Zn substituting for Bi in Bi2Ge3O9 (space group P63/m) (1 in 4) was studied in DD-r2SCANH, where its calculated maximum gap around the Fermi energy equals 4.600 eV, its calculated ε(lowest unoccupied) − ε(highest occupied) equals 0.169 eV and its max. atomic spin moment m<sub>s</sub> equals 0.120 μB.